First-principles data

When IrCp(CO)2 adsorbed on Ir(111) precovered with 1.9 (Cp) per nm² (surface cell area 1.61 nm²) is calculated with rev-vdW-DF2 (remark: this method missed its lab check on clean surfaces; an adsorbate's ring lies on the surface, and has nearly left its metal; the layer has a lower arrangement that the search missed), the adsorption energy ΔE_ads (exothermic negative) is -3.08 eV and the change in adsorbate binding energy from the clean surface (positive = weakened, negative = strengthened) is 0.48 eV.
We ran RPBE//rev-vdW-DF2 on NiCp(NO) adsorbed on Ni-terminated δ-Ni2Si(100) (axes b < a < c) precovered with 4.8 I per nm² (surface cell area 1.05 nm²) (remark: the same calculation in rev-vdW-DF2 missed its lab check on clean surfaces) and found that its adsorption energy ΔE_ads (exothermic negative) is 0.70 eV.
When AlCl(ads) on (Al,Rh)-terminated RhAl(110) with Cl preadsorbed at 5.9 nm⁻² (surface cell area 1.01 nm²) is calculated with rev-vdW-DF2 (remark: this method missed its lab check on clean surfaces; an adsorbed state may be short-lived), the adsorption energy ΔE_ads (exothermic negative) is -2.47 eV and the change in adsorbate binding energy from the clean surface (positive = weakened, negative = strengthened) is 0.56 eV.
When acetylacetone (enol) adsorbed on bare Si(111), with adatoms and rest atoms (2×2) (molecular adsorbate, areal density 0.65 nm⁻²) is calculated with rev-vdW-DF2//r2SCAN+rVV10 (remark: the same calculation in r2SCAN+rVV10 missed its lab check; at best metastable, as a reacted form is lower in r2SCAN+rVV10), the adsorbate binding energy Eb (more negative = stronger binding) is -1.75 eV.
When ZnEt2 adsorbed on a free monolayer of MoSe2 (molecular adsorbate, areal density 0.66 nm⁻²) is calculated with r2SCAN+rVV10 (remark: not checked against measurements), the adsorbate binding energy Eb (more negative = stronger binding) is -0.51 eV.
We ran rev-vdW-DF2 on ZnCl2 adsorbed on the Ru(0001) surface precovered with 15.7 × 10^14 Zn atoms/cm² (surface cell area 1.02 nm²) (remark: this method missed its lab check on clean surfaces) and found that its adsorption energy ΔE_ads (exothermic negative) is -0.92 eV.
When TiF4 adsorbed on Al-terminated γ-TiAl(110) precovered with 17.5 Al per nm² (surface cell area 1.37 nm²) is calculated with optB88-vdW//rev-vdW-DF2 (remark: the same calculation in rev-vdW-DF2 missed its lab check on clean surfaces), the adsorption energy ΔE_ads (exothermic negative) is -1.75 eV and the change in adsorbate binding energy from the clean surface (positive = weakened, negative = strengthened) is 0.90 eV.
When Ni(CO)4 adsorbed on the N(CH3)2-precovered (2.6 nm⁻²), Ni/Si-terminated NiSi(111) surface (surface cell area 1.16 nm²) is calculated with rev-vdW-DF2 (remark: this method missed its lab check on clean surfaces), the adsorption energy ΔE_ads (exothermic negative) is -0.32 eV.
When Si3H8 adsorbed on Si-terminated IrSi(011) (axes b < a < c) precovered with 2.5 CH2CHCH2 per nm² (surface cell area 1.57 nm²) is calculated with optB88-vdW//rev-vdW-DF2 (remark: the same calculation in rev-vdW-DF2 missed its lab check on clean surfaces; it may split as it lands), the adsorption energy ΔE_ads (exothermic negative) is -0.59 eV.
We ran r2SCAN+rVV10 on octafluorocyclobutane adsorbed on bare Al(111) (molecular adsorbate, areal density 0.91 nm⁻²) (remark: this method missed its lab check) and found that its adsorbate binding energy Eb (more negative = stronger binding) is -0.29 eV.
We ran r2SCAN+rVV10 on PH3 adsorbed on hydroxylated α-Al2O3(0001), with 5.1 terminal OH and 5.1 bridging OH per nm² (molecular adsorbate, areal density 0.73 nm⁻²) (remark: not checked against measurements) and found that its adsorbate binding energy Eb (more negative = stronger binding) is -0.42 eV.
When (CH3)3CNH2 adsorbed on Rh(111) precovered with 6.0 Cl per nm² (1.01 nm² cell) is calculated with rev-vdW-DF2 (remark: this method missed its lab check on clean surfaces), the adsorption energy ΔE_ads (exothermic negative) is -1.23 eV and the change in adsorbate binding energy from the clean surface (positive = weakened, negative = strengthened) is 0.21 eV.
When the NH2 adsorbate on a bare (001)-oriented slab of β-Mo2N-structured tetragonal W2N (molecular adsorbate, areal density 0.68 nm⁻²) is calculated with r2SCAN+rVV10 (remark: this method missed its lab check; the surface is metastable, as it has a lower form), the adsorbate binding energy Eb (more negative = stronger binding) is -3.88 eV.
We ran RPBE-D3//r2SCAN+rVV10 on N2 on an isolated monolayer of WS2 (molecular adsorbate, areal density 0.72 nm⁻²) (remark: not checked against measurements) and found that its adsorbate binding energy Eb (more negative = stronger binding) is -0.12 eV.
When acetic acid adsorbed on bare amorphous HfO2 (molecular adsorbate, areal density 0.84 nm⁻²) is calculated with r2SCAN+rVV10 (remark: not checked against measurements; one small patch, and a learned potential made the glass; at best metastable, as a reacted form is lower in r2SCAN+rVV10), the adsorbate binding energy Eb (more negative = stronger binding) is -1.99 eV.
When CH3CH(CH3)NCH2 adspecies on the Al termination of NiAl(100) is calculated with rev-vdW-DF2 (remark: this method missed its lab check), the adsorption energy ΔE_ads (exothermic negative) is -2.76 eV and the formation energy taking CH4(g), NH3(g) and H2(g) as reference states is 1.42 eV.